First-principles data

W<sub>2</sub>Pt<sub>2</sub>AlCu [P2<sub>1</sub>/m, #11], (001) in-plane biaxial strain of -3% by EAM (force field) => strain-induced change in total energy 9.749 meV per atom, avg. in-plane stress (+ = tension) -3.810 GPa
Zr<sub>4</sub>N<sub>3</sub> [R3m, #160], (0001) in-plane biaxial strain of -1.6% by MACE-MPA-0 (machine-learned potential) => strain-induced change in total energy 8.203 meV per atom, avg. in-plane stress (+ = tension) -5.950 GPa
Fe4PtPd [F-43m], +1% uniaxial strain along [001] by EAM (force field) => strain-induced change in total energy 0.750 meV per atom, longitudinal stress in uniaxial tension (+) or compression (−) 1.937 GPa
MnAgIn2Te4 [I-42m], -3% biaxial strain in the (001) plane by PET-OMat-S (machine-learned potential) => strain-induced change in total energy 5.422 meV per atom, avg. in-plane stress (+ = tension) -0.801 GPa
FePSe [P2<sub>1</sub>/c, #14], +1.5% uniaxial deformation along [001] by DFT-PBEsol => strain-induced change in total energy 3.252 meV per atom, longitudinal stress in uniaxial tension (+) or compression (−) 5.021 GPa
La<sub>2</sub>Y<sub>3</sub>LuO<sub>9</sub> [P3m1, #156], -1.2% uniaxial deformation along [0001] by SevenNet-0 (machine-learned potential) => strain-induced change in total energy 0.695 meV per atom, longitudinal stress in uniaxial tension (+) or compression (−) -1.253 GPa
Rh<sub>2</sub>Pt<sub>4</sub>In<sub>7</sub>Sn [Pm, #6], -1.6% uniaxial deformation along [100] by PET-MAD-S 1.6 (machine-learned potential) => strain-induced change in total energy 1.105 meV per atom, longitudinal stress in uniaxial tension (+) or compression (−) -1.125 GPa
Ti2Sn [P63/mmc], +1.2% shear strain between [1-100] and [0001] by DFT-PBEsol => strain-induced change in total energy 0.428 meV per atom, σ<sub>shear</sub> 0.645 GPa
Cu<sub>4</sub>LiAl [C2/m, #12], +2% uniaxial deformation along [001] by PET-OMat-S (machine-learned potential) => strain-induced change in total energy 1.121 meV per atom, longitudinal stress in uniaxial tension (+) or compression (−) 1.335 GPa
Ag<sub>6</sub>Si<sub>2</sub>O<sub>7</sub> (silver pyrosilicate) [P2/c, #13], +3% uniaxial deformation along [010] by PET-MAD-S 1.6 (machine-learned potential) => strain-induced change in total energy 1.846 meV per atom, longitudinal stress in uniaxial tension (+) or compression (−) 1.448 GPa
Ge<sub>5</sub>C<sub>7</sub> [Cm, #8], (001) in-plane biaxial strain of -1.2% by DFT (LDA) (remark: doubtful) => strain-induced change in total energy 3.764 meV per atom
C<sub>4</sub>H<sub>20</sub>Cl<sub>6</sub>Ir<sub>2</sub>O<sub>6</sub> [P-1, #2], +3% [100] uniaxial strain, lateral dimensions fixed by rVV10 => strain-induced change in total energy 0.852 meV per atom, longitudinal stress in uniaxial tension (+) or compression (−) 0.770 GPa